At the HSE06 level, substitutional Cu on the Zr site in monoclinic zirconia (charge +1, spin 1, about C1 symmetry, nucleus: Zr with 7 O at 2.04 to 2.36 Å, 2.36 Å from the atom with the most spin) (remark: hardly checked against measurements for such a metal; a lower, rearranged state exists; the isotropic part is numerically unsure by about 3 MHz; the isotropic part lacks core polarization) shows an isotropic ⁹¹Zr hyperfine coupling a of 9.48 MHz.